Simulation summary

| Formula | Case | Method | Remark | Result |
|---|---|---|---|---|
| CH₃CH₂OH* + Cl* → CH₃CH₂O* + HCl* on Ir(111) predosed to 7.8 Cl per nm² | 1.03 nm² cell | r2SCAN+rVV10//rev-vdW-DF2 | the same calculation in rev-vdW-DF2 missed its lab check on clean surfaces' barriers; the barrier may be too high, as the path starts above the reactants' lowest state; the layer rearranges into a higher form than its reference, and a lower one may exist; the search may have missed a lower arrangement of the layer; it binds differently on the clean surface | ΔE_a,app (covered − clean), with gas-phase reference states 1.26 eV |
| aqueous equilibrium [Pd(SO4)(H2O)3] + SO4²⁻ ⇌ [Pd(SO4)2(H2O)2]²⁻ + H2O | ligand, in any protonation state: sulfate | r2SCAN-D4/SMD//B3LYP-D4 with 12 explicit outer waters | the same calculation in ωB97M-V/SMD missed its lab check; the method's mean absolute error on like measurements is 2.9 log units | binding constant expressed as log10 K at 25 °C -3.2 |